First-principles data

bare NiSi(010), in the setting Pnma, whose b is the shortest axis, surface Ni atom (bonded to 4 Si, and to C and Zn of the adsorbate; 0.2 Å above the adsorbate-free surface's top heavy atom) beside reacted ZnEt2 (split into C2H5Zn (on Ni and Si) and C2H5 (on Si)), coverage 0.44 per nm² | r2SCAN ΔSCF on r2SCAN+rVV10 geometries (remark: its lab check passed, but had no case like this; the thin slab distorts; the surface is metastable, as it has a lower form; its calibration, in a metal, may not carry over; other products may be lower) | Ni 2p3/2 XPS peak position on a Fermi-referenced binding-energy scale calibrated with one measured line 852.92 eV
NiAl(110) (clean surface), surface Ni atom (bonded to 6 Al and 4 Ni, and to In of the adsorbate; 0.2 Å below the adsorbate-free surface's top heavy atom) beside intact adsorbed InCl3, coverage 1.08 per nm² | PBEsol ΔSCF on r2SCAN+rVV10 geometries (remark: its lab check passed, but had no case like this) | Ni 2p3/2 XPS peak position on a Fermi-referenced binding-energy scale calibrated with one measured line 853.01 eV | nickel 2p3/2 core-electron binding energy shift (ΔCEBE) from the same level in the substrate 0.14 eV